Computed values

non-crystalline In-Ga oxide of metal composition In:Ga = 1:5, O atom (bonded to 1 In and 2 Ga; 3.10 Å from the defect) at an O vacancy (charge 0; the missing O was bonded to 3 Ga; nearest metals Ga at 1.7 Å, Ga at 2.2 Å, Ga at 2.2 Å, Ga at 3.4 Å and Ga at 3.5 Å) / r2SCAN meta-GGA (remark: such values missed their lab check; a learned potential made the glass; includes a lasting rearrangement of the glass) / ¹⁷O QCC (C_Q) 3.51 MHz / EFG asymmetry parameter η 0.64
amorphous indium gallium zinc oxide with an atomic ratio of In:Ga:Zn = 1:4:1, O atom (bonded to 1 In and 2 Ga; 1.92 Å from the defect) at an O vacancy with one H 2.5 Å away (charge +1; as H on metal; the missing O was bonded to 3 Ga; the metals nearest to the vacant site are Ga at 1.8 Å, Ga at 2.2 Å, Ga at 2.3 Å, Zn at 2.8 Å and Ga at 3.1 Å) / HSE06 on r²SCAN geometries (remark: such values missed their lab check; a learned potential made the glass) / ¹⁷O QCC (C_Q) 5.83 MHz
non-crystalline In-Ga oxide of metal composition In:Ga = 3:1, O atom (bonded to 2 In and 2 Ga; to 3 In and 1 Ga without the defect; 2.17 Å from the defect) at an O vacancy (charge +2; the missing O was bonded to 2 In and 2 Ga; nearest metals Ga at 2.3 Å, In at 2.3 Å, Ga at 2.4 Å, In at 2.6 Å and Ga at 3.4 Å) / r2SCAN meta-GGA (remark: such values missed their lab check; a learned potential made the glass; includes a lasting rearrangement of the glass) / ¹⁷O QCC (C_Q) -2.63 MHz / EFG asymmetry parameter η 0.28
amorphous indium gallium zinc oxide with an atomic ratio of In:Ga:Zn = 5:1:3, O atom (bonded to 2 Ga and 2 Zn; 2.64 Å from the defect) at interstitial H (charge -1; as H on metal; nearest metals Zn at 1.7 Å, Zn at 1.9 Å, In at 2.3 Å, Ga at 2.4 Å and Zn at 3.1 Å) / r2SCAN meta-GGA (remark: such values missed their lab check; a learned potential made the glass; usually not the lowest form at this charge) / ¹⁷O QCC (C_Q) 2.97 MHz / EFG asymmetry parameter η 0.17